Calculated properties

crystal & symmetry & case & method & IP [eV] \\
\hline
InGaN2 & P3m1 & (11-20) surface, 8.4 Å film & vdW-DF2 & 5.65 \\
chalcopyrite copper gallium sulfide & - & (110) surface, 7.6 Å thin film & DFT (PBE) & 5.36 \\
hexagonal germanium dioxide & - & (0001) surface, 9.5 Å thin film & PBE+D3(BJ) & 8.14 \\
Hf$_2$ZrSe$_2$S$_4$ & - & 2D form & HSE06@PBE & 6.35 \\
chalcopyrite cadmium tin arsenide & - & (110) surface, 6.5 Å thin film & DFT (PBEsol) & 4.97 \\
Al2S3 & R-3c & (10-11) surface, 5.0 Å film & DFT (PBE) & 6.22 \\
trigonal Zn$_2$STe & P3m1 & (11$\bar{2}$0) surface, 8.1 Å thin film & r2SCAN+D3(BJ) & 5.71 \\
Al6SbAs5 & P31m & (10-10) surface, 6.1 Å film & DFT (PBE) & 5.11 \\